Calculations on Si dangling-bond defect of the Si_2O≡Si type near the interface of HfSiO4 on Si(001) (bottom interface Si(001)/HfSiO4, no. 2, 0.6 Å on the Si side) with HISS (remark: one site in one model; one charge is only metastable; a nearby site is lower; a lower state of another sort isn't counted; the same calculation in HSE06 failed its lab check) yield an E(0/-1) − E_V, with E_V of Si of 1.45 eV.
Calculations on interstitial O near the interface of SiO2 on Si(001) under 1.5% biaxial compression (0.1 Å deep in the Si from interface 1, bonds to 2 Si at charge 0 vs. 2 Si at charge -2) with HISS (remark: one site in one model; one charge is only metastable; the same calculation in HSE06 missed its lab check) yield an E(0/-2) − E_V, with E_V of Si of 2.69 eV.